First-principles data

[DFT-HSE06] SrB4O7 (Pmn21): calculated least direct gap = 9.56 eV
[RPA] cubic Laves phase LuAl2 (Fd-3m), on the r2SCAN structure: formation energy = -0.5 eV per atom